Simulation summary

Compound; Symmetry; Case; Functional; Mean outward shift of the defect site's first shell of neighbours [Å]; Largest shift of a host atom [Å]
Na2SrSnI6; R3; neutral Sr vacancy, 40-atom cell; r2SCAN meta-GGA; -0.053; 0.458